Computed values

Crystal; System; Method; Remark; Electric quadrupole coupling constant C_Q of the O-17 nucleus [MHz]
InGaZnO4 in a low-density amorphous state at 5.24 g/cm³; "O atom (bonded to 2 In and 1 Zn; 3.68 Å from the defect) at an O vacancy holding one H (charge -1; as H on metal; the missing O was bonded to 2 Ga and 1 Zn; nearest metals Ga at 1.4 Å, Ga at 1.4 Å, Zn at 1.9 Å, Ga at 3.8 Å and In at 3.8 Å)"; HSE06 on r²SCAN geometries; "such values missed their lab check; a learned potential made the glass; metals trap two of the electrons, and in HSE06 such forms are almost never as stable as charge +1"; 4.81